First-principles data

## gaseous BF3(OH2), name: aquatrifluoroboron
binary-encounter-Bethe (BEB) theory on Hartree-Fock orbitals with an ωB97M-V threshold results
remark: not checked against measurements; its ionization threshold is unsure
total electron-impact ionization cross section at 15 eV: 0.0305 Å²